- cubic GaNiRuMn in No. 216, (110) surface, 8.3 Å film: HSE (remark: doubtful: it includes the strain energy of another functional's geometry) specific surface energy 1.9 J/m²
- hexagonal close-packed barium, (0001) surface, 7.1 Å film: MS-PBEl specific surface energy 0.3 J/m²
- monoclinic InCuPd$_{4}$ in No. 12, (110) surface, 10.4 Å film: HSE (remark: doubtful: it includes the strain energy of another functional's geometry) specific surface energy 1.5 J/m²
- Ta2Mo2CN in P-3m1, (10-10) surface, 13.4 Å film: MACE-MPA-0 (machine-learned potential) specific surface energy 2.5 J/m²
- Ba2SrAl2As4 in C2/m, (010) surface, 6.2 Å film: r2SCAN+D3(BJ) (remark: doubtful: it includes the strain energy of another functional's geometry) specific surface energy 1.0 J/m²
- YCo2In in Pmma, (001) surface, 21.2 Å film: GGA-PBEsol specific surface energy 0.9 J/m²
- Au3GaSn in P21/m, (001) surface, 8.6 Å film: AM05 (remark: doubtful: it includes the strain energy of another functional's geometry) specific surface energy 0.9 J/m²
- rhombohedral Pd$_{2}$Te$_{3}$ in No. 166, (11-20) surface, 8.1 Å film: HSE (remark: doubtful: it includes the strain energy of another functional's geometry) specific surface energy 0.5 J/m²
- tetragonal Ir$_{2}$TaTi in No. 123, (110) surface, 6.1 Å film: r²SCAN specific surface energy 2.7 J/m²
- K2NiO2 in I4/mmm, (110) surface, 11.1 Å film: LDA+U specific surface energy 0.3 J/m²
- monoclinic ZnCa$_{2}$NAs in No. 11, (100) surface, 19.0 Å film: SOGGA (remark: doubtful: it includes the strain energy of another functional's geometry) specific surface energy 0.8 J/m²
- BeCdSe2 in Pna21, (100) surface, 13.5 Å film: r²SCAN specific surface energy 0.4 J/m²
- tetragonal AlAu$_{3}$Mn$_{2}$ in No. 99, (110) surface, 7.1 Å film: optB88-vdW (remark: doubtful: it includes the strain energy of another functional's geometry) specific surface energy 1.2 J/m²
- tetragonal NpAsTe in No. 129, (100) surface, 4.1 Å film: MACE-MPA-0 (machine-learned potential) specific surface energy 0.6 J/m²
- (100) In$_{3}$GaAlSb$_{5}$ surface in No. 44, 6.8 Å thick film: MACE-MPA-0+D3(BJ) (machine-learned potential) specific surface energy 0.6 J/m²
- HfZrGa2 in I41md, (110) surface, 4.1 Å film: HSE (remark: doubtful: it includes the strain energy of another functional's geometry) specific surface energy 1.8 J/m²
- tetragonal CuNiNb$_{6}$ in No. 139, (100) surface, 6.9 Å film: SevenNet-l3i5 (machine-learned potential) specific surface energy 1.8 J/m²
- tetragonal NiCaPN in No. 129, (100) surface, 7.2 Å film: DFT-LDA (remark: doubtful: it includes the strain energy of another functional's geometry) specific surface energy 1.5 J/m²
- orthorhombic Hg$_{2}$CdS$_{3}$ in No. 44, (100) surface, 4.1 Å film: WC (remark: doubtful: it includes the strain energy of another functional's geometry) specific surface energy 0.3 J/m²
- monoclinic PbHfSr$_{2}$O$_{6}$ in No. 14, (010) surface, 8.8 Å film: vdW-DF-C09 (remark: doubtful: it includes the strain energy of another functional's geometry) specific surface energy 1.4 J/m²
- orthorhombic AlCu$_{2}$TeSe$_{2}$ in No. 36, (100) surface, 17.7 Å film: PET-MAD-S 1.6 (machine-learned potential) specific surface energy 0.3 J/m²
- TiAl2 in I41/amd, (001) surface, 6.0 Å film: EAM (force field) specific surface energy 1.1 J/m²
- hexagonal SnGaZr$_{4}$C$_{2}$ in No. 187, (11-20) surface, 6.6 Å film: HSE12s (remark: doubtful: it includes the strain energy of another functional's geometry) specific surface energy 2.1 J/m²
- rhombohedral PdNb$_{3}$S$_{6}$ in No. 148, (11-20) surface, 5.8 Å film: r²SCAN specific surface energy 0.5 J/m²